compound  symmetry  system  method  minimum S-Ti distance [Å]  separation of the sulfur atom from the closest ideal S-neighboring titanium lattice site [Å]
Ti5Si3  P6_3/mcm, No. 193  S_i center, lowest-energy site, S coordinated by 6 Ti  r2SCAN meta-GGA  2.36  2.26